Computed values

DFT (r2SCAN) run on Au3Sr2Ge in No. 166, -0.75% (0001) biaxial strain finished: a-axis lattice constant = 5.800 angstrom, unit cell dimension c = 13.89 angstrom, D_calc = 10.32 g/cm³, avg. NN distance rNN = 3.015 angstrom, minimum distance from Au to its nearest neighbors = 2.858 angstrom, maximum first-shell bond length around gold = 3.390 angstrom
hybrid DFT (HSE06) run on MgCdSe2 in P-4m2, -3.6% biaxial strain in the (001) plane finished: calculated smallest valence-to-conduction band gap at the same k-point = 2.449 eV
DFT-PBEsol run on SnGa in No. 12 finished: calculated energy band gap = 0.00 eV
r²SCAN+D3(BJ) run on VP2 in C2/m, +1.6% uniaxial strain along [001] finished: electronic DOS in a window of about ±0.2 eV centered on the Fermi energy = 0.153 states/eV per atom, E_strain = 3.594 meV/atom, uniaxial tensile stress (negative in compression) = 5.250 GPa
LAK run on Pd2Ti in No. 71 (remark: doubtful: it includes the strain energy of another functional's geometry) finished: E_form = -0.53 eV per atom
DFT (r2SCAN) run on NbScSr2O6 in No. 225 finished: volume = 13.3 Å³ per atom
hybrid DFT (HSE06) run on LiNaCs2S2 in No. 115 finished: calculated energy band gap = 3.56 eV
WC run on AuAg2Hf in No. 139 finished: calculated energy band gap = 0.00 eV
DFT-PBEsol run on Ca3PIBr2 in P4/mmm finished: compression modulus = 38 GPa
optPBE-vdW run on CdSiBi2 in I-42d finished: volume = 35.2 Å³ per atom
hybrid DFT (HSE06) run on antiperovskite AlLa3C finished: electronic DOS in a window of about ±0.2 eV centered on the Fermi energy = 0.451 states/eV per atom
HISS run on VZrBr6 in No. 162, at p = 3 GPa finished: total magnetic moment per atom = 0.00 μ_B/atom
PET-MAD-S 1.6 (machine-learned potential) run on W5Mo in P4/mmm finished: softest optical mode frequency at q = 0 (negative if unstable) = 83.01 cm^-1
r²SCAN+D3(BJ) run on 1T-tantalum(IV) sulfide in No. 164, ε_biax = +2.4% in the (0001) plane, all other strains zero finished: avg. NN distance rNN = 2.480 angstrom, minimum distance from S to its nearest neighbors = 2.480 angstrom, maximum first-shell bond length around sulfur = 2.480 angstrom
HSE06+D3(BJ) run on AsCl2Br in No. 1 finished: E_form = -0.75 eV per atom
DFT-PBEsol run on NbTiCSi in No. 25 finished: compression modulus = 175 GPa
PET-OMAD-S (machine-learned potential) run on ZnMg4O5 in No. 71 finished: shear modulus (VRH average) = 113.8 GPa, modulus of elasticity (Hill average) = 279.4 GPa, Poisson's ratio (Voigt–Reuss–Hill average) = 0.228, longitudinal sound velocity vl (polycrystalline) = 8.698 km s⁻¹, polycrystalline shear wave velocity = 5.166 km s⁻¹, θD^el = 805.6 K
hybrid DFT (HSE06) run on PbSnCd2Sb4 in No. 82 finished: volume = 35.7 Å³ per atom
r²SCAN+rVV10 run on VTlOBr3Cl in No. 1 finished: mh* (harmonic average over directions) = 0.568 m0
BLYP run on Si4GePt3 in No. 146 (remark: doubtful: it includes the strain energy of another functional's geometry) finished: E_form = -0.04 eV per atom
DFT (r2SCAN) run on D022 vanadium trialuminide (remark: without LO-TO splitting) finished: top zone-centre optical mode = 401 cm^-1
DFT (r2SCAN) run on TiAuInGa in Pmmm finished: D_calc = 10.14 g/cm³, avg. NN distance rNN = 2.863 angstrom, average nearest-neighbor distance around In (CN = 12) = 2.921 angstrom, average nearest-neighbor distance around Ga (CN = 12) = 2.921 angstrom
AM05 run on Hg2Cd3S4Te in No. 160 finished: compression modulus = 53 GPa
PET-OMat-S (machine-learned potential) run on BiAu2Ca4P in No. 10 finished: compression modulus = 46 GPa